Calculated properties

Task: estimate the PBEsol result for rhombohedral As1 Ca2 Rh3 [R-3m, #166] ((0001) in-plane biaxial strain of -1%).
Answer: DOS near EF (about ±0.2 eV) 0.518 states/eV per atom, strain energy 2.461 meV per atom and average of the two in-plane principal stresses (tension taken as positive) -2.401 GPa